- LuScFe₈B₂ (P6/mmm, hexagonal): phonons alone in PBEsol, with the spins held in order, at 300 K electron-phonon resistivity ρ_e-ph at T = 300 K 33.51 μΩ cm, phonon-limited electron mean free path at 300 K 4.8 nm